Computed values

formula, space group, system, functional, spread of the adsorption energy of Cl over BEEF-vdW's ensemble [eV]
monoclinic AgMg8Cd7Te16, "Pm, monoclinic", "(1 0 0) face, slab: large", the study of adsorption in BEEF-vdW (on RPBE's structures), 0.17